DFT results

PET-OMat-S (machine-learned potential) run on S₂SeZn₃ [#156], point defect Cl(Se), 1 in every 4 substituted finished: ΔE_sub = 0.51 eV
OFR2 run on SrSnZnSb2 [Cmc21] (remark: doubtful: it includes the strain energy of another functional's geometry) finished: formation enthalpy = -0.43 eV atom⁻¹
GGA-PBEsol run on MoSi2C3 [P63mc], neutral C vacancy (next to 4 Si), 48-atom cell, from the pure elements finished: ΔE_f = 1.98 eV
GGA-PBEsol run on Al₄Co₂Ru₃Ta(010) surface [#38], 8.4 Å thick film finished: density of states N(E) averaged over approximately E_F ± 0.2 eV = 0.669 states/eV per atom, DOS spin polarization near E_F = -1.77 %, max. atomic spin moment m_s = 0.301 μB
BEEF-vdW run on Co5IrPd6 [Cm], close pair (remark: doubtful) finished: total spin magnetic moment of the cell = 23.45 μB
r²SCAN run on AsCa₂I(112̄0) surface [#166], 10.8 Å thick film finished: surface formation energy = 0.75 J/m2
HSE run on Mo₅Ta₃ [#160], point defect Ta(Mo) (q = 0) (site 1 of 5), 32-site supercell finished: density of states N(E) averaged over approximately E_F ± 0.4 eV = 0.519 states/eV per atom
PET-OMat-S (machine-learned potential) run on AgCaSi₂Zn [#119], point defect Agᵢ (q = 0), 25-atom supercell, elemental reference states finished: ΔE_f = 2.26 eV
TM run on Cs₄O₄Pt(100) surface [#87], 8.5 Å thick film finished: conduction band minimum below the vacuum level = 1.78 eV
rev-vdW-DF2 run on orthorhombic SnTi₃(010) surface, 5.2 Å thick film (remark: doubtful: it includes the strain energy of another functional's geometry) finished: surface formation energy = 1.67 J/m2
LDA run on Cu₂IrNiRu₂ [#12] (remark: doubtful: it includes the strain energy of another functional's geometry) finished: formation enthalpy = 0.15 eV atom⁻¹
HSE run on AsGa₂In₂Sb₃ [#38], point defect v(As) (q = 0), 32-site supercell finished: theoretical ε(lowest unoccupied) − ε(highest occupied) = 0.000 eV
r²SCAN run on Co₂NiSi₂Ti(100) surface [#31], 5.4 Å thick film finished: mean nearest-neighbor separation = 2.266 Å, distance between the top and bottom atomic planes of the slab = 3.961 Å, closest atom–atom distance = 2.192 Å
r²SCAN run on Hf₃Ni₂Si₄Ti [#38] finished: density of states N(E) averaged over approximately E_F ± 0.4 eV = 0.405 states/eV per atom, arithmetic mean of the Voigt and Reuss shear moduli = 104.4 GPa, Young's modulus (Voigt–Reuss–Hill average) = 259.8 GPa, energy of mixing ΔE_mix (reference states: Ti₂NiSi₂ and Hf₂NiSi₂, both in space group P4/mbm) = 0.781 meV/atom, Voigt-Reuss-Hill Poisson ratio ν_VRH = 0.245, longitudinal wave velocity of the polycrystalline aggregate = 5.870 km s⁻¹
GAM run on As₅BGa₂In₂ [#119], point defect Te(B), 1 in every 5 substituted (remark: doubtful: it includes the strain energy of another functional's geometry) finished: ΔE_sub = -2.45 eV
HSE run on PdRh2S4 [I41/amd], neutral S-on-Rh antisite, 28-atom cell finished: density of states N(E) averaged over approximately E_F ± 0.4 eV = 0.385 states/eV per atom
HSE run on HfNb6AlC4 [P-6m2], neutral Nb vacancy (site 3 of 3), 48-atom cell, from the pure elements (remark: doubtful: it includes the strain energy of another functional's geometry) finished: ΔE_f = 5.92 eV
r²SCAN run on GeSi₅ [#38], point defect Ga(Ge), 1 in every 12 substituted finished: theoretical widest DOS gap near the Fermi level E_F = 0.459 eV, theoretical ε(lowest unoccupied) − ε(highest occupied) = 0.000 eV
HISS run on Pd₅V(010) surface [#65], 11.4 Å thick film finished: work function φ = 4.90 eV
r²SCAN run on ThSi2-type YSi2 [I41/amd], Sb substituting for Si, 1 in 36 finished: cell length a = 3.961 Å, lattice constant c = 14.94 Å, mean distance between the dopant and its 3 nearest neighbours = 2.656 Å, change in cell volume per atom = 1.879 %
HSE run on Mn2CoAl [F-43m], Si substituting for Al, 1 in 8 (remark: doubtful: the moment doesn't fit the electron count, so bands are partly filled on this k-mesh) finished: theoretical ε(lowest unoccupied) − ε(highest occupied) = 0.000 eV, total spin magnetic moment of the cell = 65.45 μB, max. atomic spin moment m_s = 3.777 μB
PBEsol+DMFT run on FeS₆Ti₃ [#163], point defect Tiᵢ (q = 0), 40-site supercell finished: maximum dynamically screened moment of a d shell in the paramagnetic state = 2.969 μB, instantaneous d-shell moment (maximum over sites) = 3.110 μB
HSE run on AgAl₇ [#123] (remark: doubtful) finished: density of states N(E) averaged over approximately E_F ± 0.4 eV = 0.309 states/eV per atom
r²SCAN run on 4H-germanium [#194], point defect Ti(Ge) (site 2 of 2), 1 in every 32 substituted finished: ΔE_sub = 1.33 eV
TASK run on La₃MgY₂ [#123] finished: density of states N(E) averaged over approximately E_F ± 0.2 eV = 1.213 states/eV per atom
r2SCAN+rVV10 run on Fe-langasite Fe₃O₁₄SbSi₂Sr₃, point defect Zn(Fe), 1 in every 6 substituted (remark: not the ground state) finished: ΔE_sub = 1.19 eV
LDA run on NaH [Fm-3m], (001) surface, 11.9 Å film finished: ionization energy = 4.29 eV
GGA-PBEsol run on La3Mn2N5 [Immm], (010) surface, 5.6 Å film (remark: not the ground state) finished: mean nearest-neighbor separation = 2.031 Å, distance between the top and bottom atomic planes of the slab = 4.004 Å, closest atom–atom distance = 1.707 Å
GGA-PBEsol run on CaRhSb₂ [#160], point defect Cd(Sb) (site 2 of 2), 1 in every 16 substituted finished: ΔE_sub = 1.04 eV
HSE run on Ni6InSb [P-6m2], neutral H interstitial, 24-atom cell finished: density of states N(E) averaged over approximately E_F ± 0.4 eV = 0.396 states/eV per atom
r²SCAN run on Na2PtS2 [Immm] finished: theoretical energy band gap = 0.96 eV
HSE run on ordered Mg₀.₇₅Cd₀.₂₅O [#65], point defect In(Cd), 1 in every 4 substituted (remark: doubtful: the cell isn't fully relaxed) finished: ΔE_sub = 1.31 eV